{"formula": "tetragonal CoPt(101)/cubic Mg2Sn(111) Schottky contact", "xc": "r²SCAN+rVV10 with HSE06 band edges", "remark": "this method failed a lab check: a barrier's change between two metals on one substrate", "Ec − EF at the interface [eV]": 0.04, "EF − Ev at the interface [eV]": 0.00}
{"formula": "P6222 NbSi2(0001) on Fm-3m ThO2(111)", "xc": "r²SCAN+rVV10 with HSE06 band edges", "remark": "this method failed a lab check: a barrier's change between two metals on one substrate", "Ec − EF at the interface [eV]": 1.82, "EF − Ev at the interface [eV]": 4.21}
{"formula": "monoclinic Co2Al9(101)/hexagonal LiO(0001) Schottky contact", "xc": "r²SCAN+rVV10 with HSE06 band edges", "remark": "this method failed a lab check: a barrier's change between two metals on one substrate", "Ec − EF at the interface [eV]": 1.42, "EF − Ev at the interface [eV]": 2.94}
{"formula": "cubic Co2MnSi(110)/tetragonal AlInP2(100) [zincblende (110)] Schottky contact", "xc": "r²SCAN+rVV10 with HSE06 band edges", "remark": "this method failed a lab check: a barrier's change between two metals on one substrate", "Ec − EF at the interface [eV]": 0.66, "EF − Ev at the interface [eV]": 1.52}
{"formula": "hexagonal La(0001)/hexagonal Sc2O2S(0001) Schottky contact", "xc": "r²SCAN+rVV10 with HSE06 band edges", "remark": "this method failed a lab check: a barrier's change between two metals on one substrate", "Ec − EF at the interface [eV]": 0.39, "EF − Ev at the interface [eV]": 2.86}
{"formula": "film of ScGa2 on 6H-SiC(000-1)", "xc": "r²SCAN with HSE06 band edges", "remark": "this method failed its lab check", "Ec − EF at the interface [eV]": 1.16, "EF − Ev at the interface [eV]": 1.75}
{"formula": "orthorhombic CrB(010)/SiC(100) [F-43m] Schottky contact", "xc": "r²SCAN+rVV10 with HSE06 band edges", "remark": "this method failed a lab check: a barrier's change between two metals on one substrate", "Ec − EF at the interface [eV]": 0.51, "EF − Ev at the interface [eV]": 1.72}
{"formula": "orthorhombic HfSi(110)/cubic GaAs(100) Schottky contact", "xc": "r²SCAN+rVV10 with HSE06 band edges", "remark": "this method failed a lab check: a barrier's change between two metals on one substrate", "Ec − EF at the interface [eV]": 1.09, "EF − Ev at the interface [eV]": 0.22}
{"formula": "Im-3m Fe(100) on C2/c CaAl4O7(100)", "xc": "r²SCAN+rVV10 with HSE06 band edges", "remark": "this method failed a lab check: a barrier's change between two metals on one substrate", "Ec − EF at the interface [eV]": 1.46, "EF − Ev at the interface [eV]": 4.41}
{"formula": "film of a-Si0.6Hf0.4O2 on 4H-SiC", "xc": "r²SCAN with hybrid band edges", "remark": "a learned potential made the glass; this method failed a lab check: barrier for electrons", "conduction band offset (Si0.6Hf0.4O2 relative to 4H-SiC) [eV]": 2.054}
{"formula": "film of Mo2S3 on GaSb(110)", "xc": "r²SCAN with HSE06 band edges", "remark": "this method failed its lab check", "Ec − EF at the interface [eV]": 0.58, "EF − Ev at the interface [eV]": -0.05}
{"formula": "cubic Ca(100)/monoclinic Y2SiO5(11-1) Schottky contact", "xc": "r²SCAN+rVV10 with HSE06 band edges", "remark": "this method failed a lab check: a barrier's change between two metals on one substrate", "Ec − EF at the interface [eV]": 1.17, "EF − Ev at the interface [eV]": 5.39}
{"formula": "Pm-3m TiIr3(100) on I-42m Cu2CdSnTe4(001)", "xc": "r²SCAN+rVV10 with HSE06 band edges", "remark": "this method failed a lab check: a barrier's change between two metals on one substrate", "Ec − EF at the interface [eV]": 0.42, "EF − Ev at the interface [eV]": 0.09}
{"formula": "film of ErSi on AlN(0001)", "xc": "r²SCAN with HSE06 band edges", "remark": "this method failed its lab check; 4f levels left out", "Ec − EF at the interface [eV]": 2.06, "EF − Ev at the interface [eV]": 3.54}
{"formula": "film of VGe2 on α-Ga2O3(0001)", "xc": "r²SCAN with HSE06 band edges", "remark": "this method failed its lab check", "Ec − EF at the interface [eV]": 0.69, "EF − Ev at the interface [eV]": 3.93}
{"formula": "film of LaPt5 on CdTe(001)", "xc": "r²SCAN with HSE06 band edges", "remark": "this method failed its lab check", "Ec − EF at the interface [eV]": 0.43, "EF − Ev at the interface [eV]": 0.81}
{"formula": "orthorhombic Cr3C2(001)/cubic InSb(110) Schottky contact", "xc": "r²SCAN+rVV10 with HSE06 band edges", "remark": "this method failed a lab check: a barrier's change between two metals on one substrate", "Ec − EF at the interface [eV]": -0.34, "EF − Ev at the interface [eV]": 0.43}
{"formula": "Pnma Ir2Si(010) on P21/c TaON(100)", "xc": "r²SCAN+rVV10 with HSE06 band edges", "remark": "this method failed a lab check: a barrier's change between two metals on one substrate", "Ec − EF at the interface [eV]": 0.36, "EF − Ev at the interface [eV]": 2.72}
{"formula": "cubic TiC(100)/SiO2(001) [P41212] Schottky contact", "xc": "r²SCAN+rVV10 with HSE06 band edges", "remark": "this method failed a lab check: a barrier's change between two metals on one substrate", "Ec − EF at the interface [eV]": 3.73, "EF − Ev at the interface [eV]": 3.83}
{"formula": "hexagonal Mg(10-10)/tetragonal K2PtCl4(100) Schottky contact", "xc": "r²SCAN+rVV10 with HSE06 band edges", "remark": "this method failed a lab check: a barrier's change between two metals on one substrate", "Ec − EF at the interface [eV]": 0.72, "EF − Ev at the interface [eV]": 2.35}
{"formula": "cubic V3Sb(100)/rock-salt CdO(100) Schottky contact", "xc": "r²SCAN+rVV10 with HSE06 band edges", "remark": "this method failed a lab check: a barrier's change between two metals on one substrate", "Ec − EF at the interface [eV]": -1.22, "EF − Ev at the interface [eV]": 2.09}
{"formula": "Co(0001)/LaAlO3(10−14) (rhombohedral perovskite structure)", "xc": "r²SCAN+rVV10 with HSE06 band edges", "Ec − EF at the interface [eV]": 1.49}
{"formula": "film of Ru2Si on Si(100), with P segregated at the interface", "xc": "r²SCAN with HSE06 band edges", "remark": "this method failed its lab check", "Ec − EF at the interface [eV]": 0.57, "EF − Ev at the interface [eV]": 0.55}
{"formula": "film of MoSi2 on BP(001)", "xc": "r²SCAN with HSE06 band edges", "remark": "this method failed a lab check: a barrier's change between two contacts on one III–V crystal; this method failed a lab check: a barrier's change between two nitrides or other such compounds on Si or Ge", "Ec − EF at the interface [eV]": 1.53, "EF − Ev at the interface [eV]": 0.42}